We ran harmonic transition-state theory on RPBE//rev-vdW-DF2 on the reaction Ni(Me-amd)2* → Ni(CH3NC(CH3)NCH2)(Me-amd)* + H* on Ni/Si-terminated NiSi(111) precovered with 2.6 N(CH3)2 per nm² (1.54 nm² cell, Me-amd: N,N'-dimethylacetamidinate) (remark: the surface itself rearranges; the layer rearranges into a higher form than its reference, and a lower one may exist; only an estimate, as no saddle converged; may be too fast, as any rise to the separated fragments isn't counted) and found that its decadic logarithm of the reactive sticking coefficient at 300 °C in the absence of blocking by the layer is -30.1. We ran HISS on a Si dangling bond (backed by two Si and one O) with added SH near the interface of HfO2/SiO2 on Si(001) (0.5 Å into the Si from interface 4, the lower (001) face of Si against SiO2) (remark: one site in one model; shallow levels aren't counted; a lower structure may be missing; its depth differs with its charge) and found that its stable charge state throughout the Si band gap is 0.00 e. When an extra Ru atom in amorphous SnO2 (Fermi level at mid-gap) is calculated with HSE06 on r²SCAN geometries (remark: not checked against measurements; a learned potential made the glass; the cell was lower at charge +1, +2, +3 and +4, which isn't counted; charge or spin leaves the guest in some cells; an electronic state is unsure), the lowest-energy charge state is 0.00 e. When an individual Rh atom on the (100) surface of Al is calculated with r²SCAN+rVV10 (remark: this method missed its lab check on metal adatoms; one such structure, met by chance), the free-atom-referenced adsorption energy once the atom has entered or restructured the surface is -7.396 eV. When a substitutional Al impurity at the Hf site (AlHf) in ordered Hf0.5Zr0.5O2 (Pc) (net spin 2 μB at charge +1 and 1 μB at charge 0) is calculated with r²SCAN + one-dimensional multiphonon theory with HSE06 coupling (remark: the same atoms are lower as another defect; one charge would lose its carrier to a band; the host also self-traps holes; from an extrapolated curve; such values missed their lab check badly, and real capture can be far faster), the hole trapping cross-section at 300 K, direct multiphonon mechanism, trap charge 0 before capture is 1.4e-20 cm². When the Ca–B complex (CaGa–BGa) in wurtzite GaN (P63mc) (charge -1, Cs symmetry, local vibrational mode: the 6th highest of 8 found about its light atoms, in a phonon gap) is calculated with DFT-r2SCAN (remark: the structure may be metastable in r2SCAN), the KE(defect B)/KE(mode) is 0.24, the squared amplitude of the normalised mass-weighted eigenvector on one N atom at a distance of 1.46 Å from the defect B is 0.23, the fraction of the mode's kinetic energy on an N atom 1.56 Å from the defect's B (larger fraction of 2 such atoms) is 0.14, the fraction of the mode's kinetic energy on an N atom 1.56 Å from the defect's B (smaller fraction of 2 such atoms) is 0.14, the fraction of the mode's kinetic energy on a nearby N atom is 0.02 and the angle between the c axis and the displacement of the defect B atom is 22 deg. We ran ωB97M-V/SMD//B3LYP-D4 with no outer waters on the aqueous conversion of [Ce(P2O7)(H2O)6]⁻ (square antiprismatic, doublet, ligand bound by 2 phosphoryl O) to [Ce(P2O7)(H2O)5]⁻ (dodecahedral, doublet, ligand bound by 3 phosphoryl O) (balanced by liquid water; ligand, in any protonation state: pyrophosphate) (remark: not checked against measurements) and found that its standard Gibbs free energy change at 25 °C is 10.9 kJ/mol. When the tetragonal polymorph of ZrO2 (P42/nmc) with 6.25% of its cation sites taken by La and 6.25% by V (stress-free, one quasi-random Zr28La2V2O64 cell) is calculated with DFT-PBEsol (remark: the same calculation in r2SCAN+rVV10 missed its lab check), the relative energy (monoclinic phase = 0) is -10.5 meV per formula unit. We ran r²SCAN+rVV10//rev-vdW-DF2 on loss of one I atom from adsorbed SiHI3 to the surface, forming SiHI2* and I*, on Si-terminated Mo5Si3(110) (remark: the same calculation in rev-vdW-DF2 missed its lab check; it probably has a faster way to split; DFT didn't follow the whole path) and found that its energy barrier for the surface reaction from the adsorbed initial state is 0.23 eV and its apparent activation barrier, referenced to the gas-phase reactant is -0.66 eV. When the reaction RuCp(CO)2* → Ru(CO)2* + (Cp)* on Ru(10-11) is calculated with r²SCAN+rVV10//rev-vdW-DF2 (remark: this method puts whole depositions too far uphill), the reaction energy with each species adsorbed separately is -0.58 eV. We ran r²SCAN on r²SCAN+rVV10 geometries on a C atom (bonded to H, N and C, and to C of the surface; one of 2 alike) of intact adsorbed pyridine on bare 4H-SiC(11-20) (coverage 0.93 per nm²) and found that its ground-state Bader charge of C is 0.36 e, its final-state Bader charge of C, including the core-hole charge is -0.69 e, its adsorbate Bader electron gain in the core-hole state (overstates charge transfer) is 0.68 and its range of initial-state C 1s core-level shifts among like atoms (max − min) is 0.22 eV. When the recoil ejection of SiBr from the surface of initially clean Si(100)-p(2×2) (asymmetric dimers) with 5.1 Br/nm² added (kick along the outward normal to the group SiBr as a whole, which has 3 Si-Si bonds to the surface and whose Si lies 2.10 Å below the highest atom, 1.18 nm² cell at 0 K, one trajectory after a recoil of 17.2 eV) is calculated with r²SCAN molecular dynamics, the perpendicular kinetic energy E_⊥ of SiBr at 77.57 fs is 8.71 eV, the perpendicular kinetic energy E_⊥ of SiBr at 90.94 fs is 8.46 eV and the perpendicular kinetic energy E_⊥ of SiBr at 102.69 fs is 8.36 eV.